Calculated properties

compound & symmetry & system & method & remark & substitution energy [eV] \\
\hline
niobium tungsten aluminum carbide (Nb₂WAlC₂) & P6₃mc & Sn-on-Al substitution, 1 in 8 & DFT-HSE06 & - & 1.05 \\
L12 trinickel silicide & - & Pb-on-Si substitution, 1 in 8 & rev-vdW-DF2 & doubtful: it includes the strain energy of another functional's geometry & 2.82 \\
fergusonite yttrium niobate & C2/c & Se-on-Nb substitution, 1 in 4 & DFT-PBEsol & - & 8.11 \\
Y-Pt-Ga compound YPt₆Ga & P4/mmm & Sn-on-Ga substitution, 1 in 4 & PET-OMAD-S (machine-learned potential) & - & 0.16 \\